First-principles data

- dissociation of adsorbed SiH3N(CH3)2 into adsorbed N(CH3)2 and SiH3 on the Si-terminated (111) surface of C54 TiSi2 carrying 17.6 Ti atoms per nm², 1.36 nm² cell: rev-vdW-DF2 (remark: the program warned about an electronic state) N-Si distance in the transition state (breaking bond) 2.33 Å, magnitude of the transition state's imaginary frequency (rigid slab) 100 cm-1, net Bader charge on the adsorbate in the transition state -1.50 e, zero-point correction to the forward barrier -0.03 eV
- reaction SiHN(C(CH3)(NCH3))(CH3)* → Me-amd* + SiH* on Ni/Si-terminated NiSi(010) (axes b < a < c), Me-amd: N,N'-dimethylacetamidinate: rev-vdW-DF2 N-Si distance in the transition state (breaking bond) 2.62 Å, magnitude of the transition state's imaginary frequency (rigid slab) 120 cm-1, net Bader charge on the adsorbate in the transition state -1.32 e, zero-point correction to the forward barrier -0.06 eV
- the reaction SiH3N(CH3)2* → N(CH3)2* + SiH3* on Si-terminated CoSi2(111) precovered with 1.8 PF3 per nm², 1.12 nm² cell: rev-vdW-DF2 (remark: a lower path may have been missed) N-Si distance in the transition state (breaking bond) 1.98 Å, magnitude of the transition state's imaginary frequency (rigid slab) 169 cm-1, net Bader charge on the adsorbate in the transition state -0.20 e, zero-point correction to the forward barrier -0.03 eV